Computed values

Si impurity at the Σ5 (210)[001] symmetric tilt grain boundary in face-centered cubic Al, one solute atom per 0.89 nm² by RPBE (remark: the same calculation in r2SCAN missed its lab check) => energy change on moving the solute from a substitutional site in bulk Al to the most stable segregation site -0.26 eV